First-principles data

Li4Ca2MgSi2N6 (C2/m), (001) surface, ending in Li2Si over N, from the bulk band edges by HSE -> electron affinity χ -0.5 eV
NH4V(NH3)O(PO4) (P21), (100) surface, ending in H over H and H by r2SCAN+U+rVV10 -> outward displacement of the outermost H atoms relative to the slab centre 0.03 Å
AsS (arsenic monosulfide) (Pbcn, #60), chlorine substitutional on sulfur, 8d site (0.13, 0.12, 0.45) by r2SCAN+rVV10 with HSE06 band edges (remark: further charges may be stable) -> zero-phonon line (ZPL) for hole capture at q = -1 0.86 eV, relaxation energy for hole capture in charge state -1 0.66 eV
Ta2CrB2 (P4/mbm, #127), (110) facet, outermost layer B, subsurface Ta2B2 by r²SCAN -> WF 5.0 eV
CuAuF5 (P-1, #2), (01-1) facet, outermost layer F, subsurface F and CuAuF, from the bulk band edges by r²SCAN -> electron affinity χ 7.0 eV
V3Co (Pm-3n, #223), (110) facet, outermost layer a half-occupied layer of V, subsurface V and Co by r²SCAN -> surface energy 3.4 J/m^2
GaGeO3 (P-31m, #162), (10-10) facet, outermost layer GaO2, subsurface Ge2O2, from the bulk band edges by HSE -> electron affinity χ 3.6 eV
2H-molybdenum(IV) sulfide (P6_3/mmc, #194), sulfur–molybdenum divacancy by HSE (remark: v_Mo–v_S(-3) may not be converged) -> total magnetization for charge state q = -3 1 μB
SrWO4 (strontium tungstate) (P4/nbm, #125), chlorine substitutional on oxygen, defect formation energy minimized over growth conditions by r2SCAN with HSE06 band edges (remark: further charges may be stable) -> energy of defect formation with the Fermi level at the gap centre 1.19 eV
SrSi7P10 (P1, #1), phosphorus on the silicon site, Wyckoff site 1a, x = 0.67, y = 0.38, z = 0.17 by r2SCAN with HSE06 band edges (remark: further charges may be stable) -> emission linewidth at 300 K for hole capture by the -1 charge state 0.30 eV
CuGa3As2Te2 (P-4m2), N on Te's site by HSE -> transition level ε(0/-1) measured from the VBM 0.04 eV, transition level ε(0/-1) measured down from the CBM 0.90 eV
CaIn (I4/mmm, #139), (101) facet, outermost layer Ca, subsurface Ca and 2 In by r²SCAN -> isotropic surface stress f (tensile positive) 0.5 N/m